Simulation summary

[optB88-vdW] AlNiIrRu [R3m]: average volume per atom = 13.7 Å³ per atom